Task: estimate the r2SCAN+rVV10 shifted to the HSE06 gap result for Cs2USe2Br2 (I4/mmm).
Answer: long-wavelength limit of the optical refractive index n_∞ 2.05, electronic contribution to the dielectric constant 4.20, real refractive index (589 nm) 2.44, Δn(λ → ∞) 0.280, birefringence value (Δn) at λ = 589 nm 0.780 and E_onset (direct absorption, α = 1/μm) 2.09 eV

Q: What does r2SCAN shifted to the HSE06 gap give for Ag₂CoTi₂S₆ (C2/m, #12)?
A: The long-wavelength limit of the optical refractive index n_∞ is 3.05, the electronic contribution to the dielectric constant is 9.32, the real refractive index (589 nm) is 3.57, the Δn(λ → ∞) is 0.444, the birefringence value (Δn) at λ = 589 nm is 1.177 and the E_onset (direct absorption, α = 1/μm) is 1.57 eV.

Q: What does r2SCAN+U shifted to the HSE06 gap give for Tl₂BaFe₃F₁₂ (C2/m, #12)?
A: The long-wavelength limit of the optical refractive index n_∞ is 1.71, the electronic contribution to the dielectric constant is 2.93, the real refractive index (589 nm) is 1.68, the Δn(λ → ∞) is 0.134, the birefringence value (Δn) at λ = 589 nm is 0.111 and the E_onset (direct absorption, α = 1/μm) is 1.22 eV.

Task: estimate the r2SCAN shifted to the HSE06 gap result for CaHfSi₂O₇ (C2, #5).
Answer: long-wavelength limit of the optical refractive index n_∞ 1.73, electronic contribution to the dielectric constant 2.98, real refractive index (589 nm) 1.74, Δn(λ → ∞) 0.044, birefringence value (Δn) at λ = 589 nm 0.046 and Abbe number 62